First-principles data

According to a mean-field microkinetic model on rev-vdW-DF2 (worse than guessing on published processes), thermal ALD of NiSi on Ni/Si-terminated NiSi(111) from Ni(Me-amd)2, then Si2H6 (doses: 10 Pa for 2 s then 100 Pa for 10 s, with 5 s purges, Me-amd: N,N'-dimethylacetamidinate) (remark: this model missed its lab check; growth from the precursor alone may be false; the precursor already loosens a ligand as it lands; the model has no sink for the precursor's carbon, so any that stays limits growth; saturation is unsure, as dense layers rebuild the surface; unlimited, CVD-like growth from an endless supply of gas, off the film's composition, with solid C favoured; the amount may depend on the film's assumed reach) has a net growth per cycle (GPC) of Ni at 400 °C of 9400 atoms/nm² and a net growth per cycle (GPC) of Si at 400 °C of 15000 atoms/nm².

At the a mean-field microkinetic model on optB88-vdW//rev-vdW-DF2 (worse than guessing on published processes) level, Ni(iPr-DAD)2/SiH2I2 thermal ALD of NiSi2 on Si-terminated NiSi2(111) (doses: 10 Pa for 2 s then 100 Pa for 10 s, with 5 s purges, iPr-dad: 1,4-diisopropyl-1,4-diazabutadiene) (remark: this model missed its lab check; growth from the precursor alone may be false; the model has no sink for the precursor's carbon, so any that stays limits growth; some by-products' volatility is assumed; unlimited, CVD-like growth from an endless supply of gas, with solid C favoured) shows a net growth per cycle (GPC) of Ni at 400 °C of 1.2 atoms/nm² and a net growth per cycle (GPC) of Si at 400 °C of 2.4 atoms/nm².

At the a mean-field microkinetic model on r²SCAN+rVV10//rev-vdW-DF2 (worse than guessing on published processes) level, Ni2Si growth by thermal ALD from alternating pulses of Ni(CO)4 (first) and SiH4 (second) on a δ-Ni2Si(100) substrate with Ni termination (cell axes b < a < c) (doses: 10 Pa for 2 s then 100 Pa for 10 s, with 5 s purges) (remark: this model missed its lab check; growth from the precursor alone may be false; the model has no sink for the precursor's carbon, so any that stays limits growth; saturation is unsure, as dense layers rebuild the surface; unlimited, CVD-like growth from an endless supply of gas, off the film's composition, with solid C favoured) shows a net growth per cycle (GPC) of Ni at 100 °C of 690 atoms/nm², a net growth per cycle (GPC) of Si at 100 °C of 1400 atoms/nm², a net growth per cycle (GPC) of Ni at 200 °C of 23000 atoms/nm², a net growth per cycle (GPC) of Si at 200 °C of 46000 atoms/nm², a net growth per cycle (GPC) of Ni at 300 °C of 160000 atoms/nm² and a net growth per cycle (GPC) of Si at 300 °C of 330000 atoms/nm².